* CuSe3I (space group R-3m): r2SCAN+rVV10 calculated minimum vertical band gap in the presence of SOC 1.34 eV [measured: band gap 1.95 eV]
* EuPdCuP2 (space group I-4m2, #119): r2SCAN minimum P–P interatomic distance 2.27 Å, NN Cu–P separation 2.44 Å, NN Pd–P separation 2.44 Å, NN Eu–P separation 3.10 Å
* La2NiP (space group Cmcm, #63): r2SCAN+rVV10 imaginary part of the dielectric constant due to interband transitions at 0.5 eV 41, imaginary part of the dielectric constant due to interband transitions at 0.75 eV 25, imaginary part of the dielectric constant due to interband transitions at 1 eV 21, imaginary part of the dielectric constant due to interband transitions at 1.25 eV 14, imaginary part of the dielectric constant due to interband transitions at 1.5 eV 12, imaginary part of the dielectric constant due to interband transitions at 2 eV 12
* La3ZnSn2 (space group Pnma, #62): r2SCAN magnetic polarization J 0.065 T, P(EF) 71 %
* RbMnP3O9 (space group Pnma): r2SCAN+U net magnetization 0.00 μ_B/atom
* NaTl2NpCl6 (space group C2/m): r2SCAN+rVV10 shifted to the HSE06 gap static refractive index n(0) 1.84, high-frequency dielectric constant ε∞ 3.38, RI at 589 nm 1.88, optical anisotropy Δn in the long-wavelength limit 0.040, Δn(589 nm) 0.049, Abbe number 28
* YRuZn2 (space group Pnma, #62): r2SCAN mean atoms-in-molecules (AIM) basin volume for Y 16.1 Å³, mean atoms-in-molecules (AIM) basin volume for Ru 22.3 Å³, mean atoms-in-molecules (AIM) basin volume for Zn 16.8 Å³
* La2AgIn2 (space group C2/m): r2SCAN V/N 29.1 Å³ per atom